Calculated properties

r2SCAN predicts that anatase HfO₂ (remark: doubtful) has an energy difference ΔE with respect to the fluorite structure of -53.95 meV per atom.

RPA@r2SCAN predicts that VO₂(R) has an energy difference ΔE with respect to the fluorite structure of -267.8 meV per atom.